At the PBEsol on HSE06 geometries level, a nickel atom occupying a tin lattice site (NiSn) in rutile tin(IV) oxide [P4_2/mnm] (charge -1, spin 3/2, about D2h symmetry, nucleus: Sn with 6 O at 2.05 to 2.09 Å, 3.67 Å from the atom with the most spin, mean of 4 alike) (remark: the ground state is unsure; the isotropic part lacks core polarization) shows an isotropic ¹¹⁹Sn hyperfine coupling constant A_iso of -30.9 MHz and an A_dip(¹¹⁹Sn) (A∥ = A_iso + 2A_dip) of -1.66 MHz.